{"formula": "monoclinic zirconia", "case": "neutral missing O atom (4-fold site), 24-atom supercell, Zr-rich conditions", "xc": "optB88-vdW", "remark": "doubtful: it includes the strain energy of another functional's geometry", "defect formation energy [eV]": 0.9}
{"formula": "arsenic triselenide", "case": "neutral missing As atom (6-fold site) in a sheet, 30-atom supercell, Se-rich conditions", "xc": "r²SCAN", "remark": "doubtful: it includes the strain energy of another functional's geometry", "defect formation energy [eV]": 2.0}
{"formula": "titanium nitride", "sg": "No. 139", "case": "neutral missing Ti atom, N-rich chemical potentials, 32 atoms per supercell, biaxial ε_∥ = -4.5% in (001)", "xc": "MACE-MPA-0 (machine-learned potential)", "defect formation energy [eV]": -0.4}
{"formula": "YScInN₃", "sg": "No. 156", "case": "neutral missing Y atom, 24 atoms per supercell, pure elements as reference", "xc": "GGA-PBE", "remark": "doubtful: it includes the strain energy of another functional's geometry", "defect formation energy [eV]": 8.1}
{"formula": "ordered Si₀.₅Ge₀.₅", "sg": "No. 45", "case": "neutral antisite Ge on the Si sublattice, 32-atom supercell, Si-rich conditions", "xc": "PET-OMAD-S (machine-learned potential)", "defect formation energy [eV]": -0.3}
{"formula": "SiO2", "sg": "I4/mcm", "case": "neutral Si interstitial, 24-atom cell, Si-rich", "xc": "DFT-LDA", "remark": "doubtful: it includes the strain energy of another functional's geometry", "defect formation energy [eV]": 3.4}
{"formula": "magnesium chromite", "sg": "No. 141", "case": "neutral missing Cr atom, 28 atoms per supercell, pure elements as reference", "xc": "GGA-PBE", "remark": "doubtful: it includes the strain energy of another functional's geometry", "defect formation energy [eV]": 5.1}
{"formula": "MoSSe", "sg": "No. 187", "case": "neutral antisite S on the Mo sublattice (next to 6 Se), 24 atoms per supercell, pure elements as reference", "xc": "r²SCAN+D3(BJ)", "defect formation energy [eV]": 5.5}
{"formula": "MoVS₂Se₂", "sg": "No. 156", "case": "neutral antisite Mo on the Se sublattice (next to 3 V), 24 atoms per supercell, pure elements as reference", "xc": "PET-OMat-S (machine-learned potential)", "remark": "doubtful: it includes the strain energy of another functional's geometry", "defect formation energy [eV]": 3.0}
{"formula": "TiMoN₂", "sg": "No. 164", "case": "neutral B interstitial, 36 atoms per supercell, pure elements as reference", "xc": "PET-OMAD-S (machine-learned potential)", "defect formation energy [eV]": 2.3}
{"formula": "GeSb₂S₄", "sg": "No. 160", "case": "neutral O interstitial, 28 atoms per supercell, pure elements as reference", "xc": "r²SCAN+rVV10", "defect formation energy [eV]": -1.5}
{"formula": "zirconium disulfide", "case": "neutral missing Zr atom in a sheet, 36-atom supercell, Zr-rich conditions", "xc": "MACE-MPA-0 (machine-learned potential)", "defect formation energy [eV]": 6.5}
{"formula": "GeSiN₂O", "sg": "No. 8", "case": "neutral missing O atom (next to 2 Si), 30 atoms per supercell, pure elements as reference", "xc": "MACE-MPA-0+D3(BJ) (machine-learned potential)", "defect formation energy [eV]": 6.1}
{"formula": "Al₆As₃SbP₂", "sg": "No. 8", "case": "neutral antisite Sb on the P sublattice, 36 atoms per supercell, pure elements as reference", "xc": "GGA-PBEsol", "defect formation energy [eV]": 1.2}
{"formula": "TiMoS₂Se₂", "sg": "No. 187", "case": "neutral missing Se atom, 24 atoms per supercell, pure elements as reference", "xc": "MACE-MPA-0 (machine-learned potential)", "remark": "doubtful: it includes the strain energy of another functional's geometry", "defect formation energy [eV]": 2.4}
{"formula": "Ti6AlTlN2", "sg": "Fm-3m", "case": "neutral Tl vacancy, 40-atom cell, from the pure elements", "xc": "GGA-PBE", "defect formation energy [eV]": 1.7}
{"formula": "TiSnS₄", "sg": "No. 156", "case": "neutral O interstitial, 24 atoms per supercell, pure elements as reference", "xc": "r²SCAN+rVV10", "remark": "doubtful: it includes the strain energy of another functional's geometry", "defect formation energy [eV]": -1.0}
{"formula": "zincblende cadmium selenide", "case": "neutral Cd interstitial, 32-atom supercell, Se-rich conditions", "xc": "PET-OMAD-S+D3(BJ) (machine-learned potential)", "defect formation energy [eV]": 3.0}
{"formula": "Hg₂ZnTe₃", "sg": "No. 5", "case": "neutral antisite Hg on the Zn sublattice, 24-atom supercell, -2% in-plane biaxial strain, (100)-oriented in the ordered crystal's frame, pure-element reservoirs", "xc": "r²SCAN+D3(BJ)", "defect formation energy [eV]": 0.5}
{"formula": "HfTiN", "sg": "No. 65", "case": "neutral missing Ti atom, 24 atoms per supercell, pure elements as reference", "xc": "GGA-PBEsol", "defect formation energy [eV]": 3.7}
{"formula": "NaAlSi", "sg": "No. 129", "case": "neutral H interstitial, +0.75% biaxial (001) strain, 24-atom supercell, elemental reference states", "xc": "GGA-PBEsol", "defect formation energy [eV]": 0.4}
{"formula": "Li₈TiO₆", "sg": "No. 185", "case": "neutral missing O atom (next to 6 Li and 1 Ti), 30 atoms per supercell, pure elements as reference", "xc": "GGA-PBE", "remark": "doubtful: it includes the strain energy of another functional's geometry", "defect formation energy [eV]": 6.1}
{"formula": "ordered Sn₀.₅Si₀.₅C", "sg": "No. 186", "case": "neutral Cu interstitial, 32 atoms per supercell, pure elements as reference", "xc": "WC", "remark": "doubtful: it includes the strain energy of another functional's geometry", "defect formation energy [eV]": 4.4}
{"formula": "Ga₂AlInAs₂BiSb", "sg": "No. 6", "case": "neutral Li interstitial, 32 atoms per supercell, pure elements as reference", "xc": "r²SCAN+D4", "remark": "doubtful", "defect formation energy [eV]": -0.1}
{"formula": "PtTe", "sg": "R-3m", "case": "neutral Te vacancy, 28-atom cell, Te-rich", "xc": "GGA-PBEsol", "defect formation energy [eV]": 2.4}
{"formula": "CaCuO₂", "sg": "No. 123", "case": "neutral missing O atom, 32 atoms per supercell, pure elements as reference", "xc": "GGA-PBEsol", "defect formation energy [eV]": 2.5}
{"formula": "MgAl₃", "sg": "No. 65", "case": "neutral missing Al atom (next to 8 Al and 4 Mg), 32-atom supercell, Mg-rich conditions", "xc": "PET-OMat-S (machine-learned potential)", "defect formation energy [eV]": 0.7}
{"formula": "Pd5InAs", "sg": "P4/mmm", "case": "neutral As interstitial, 28-atom cell, from the pure elements", "xc": "GGA-PBEsol", "defect formation energy [eV]": 1.9}
{"formula": "Sc₂Au₂SnGe", "sg": "No. 115", "case": "neutral missing Sc atom (site 1 of 2), 24 atoms per supercell, pure elements as reference", "xc": "r²SCAN+D3(BJ)", "remark": "doubtful", "defect formation energy [eV]": 3.7}
{"formula": "Ni₂AuSn", "sg": "No. 225", "case": "neutral antisite Ni on the Sn sublattice, 32 atoms per supercell, pure elements as reference", "xc": "MACE-MPA-0 (machine-learned potential)", "defect formation energy [eV]": 1.4}
{"formula": "GeSi3O8", "sg": "Cmmm", "case": "neutral O vacancy (site 3 of 3), 48-atom cell, from the pure elements", "xc": "r²SCAN", "defect formation energy [eV]": 6.8}
{"formula": "CuCrSe2", "sg": "R3m", "case": "neutral Cr vacancy, 28-atom cell, from the pure elements", "xc": "GGA-PBE", "remark": "doubtful: it includes the strain energy of another functional's geometry", "defect formation energy [eV]": 1.1}